Simulation summary

[r²SCAN] Ga2AgCuO4 [P2/m]: mean separation ⟨d⟩ between copper and its 2 closest neighbors = 1.900 Å, mean separation ⟨d⟩ between silver and its 2 closest neighbors = 2.053 Å
[r²SCAN] Sn7C [P-43m]: average DOS within approximately ±0.4 eV of the Fermi level = 0.322 states/eV per atom, ΔH_mix from the Fd-3m end members C and Sn = 411.4 meV per atom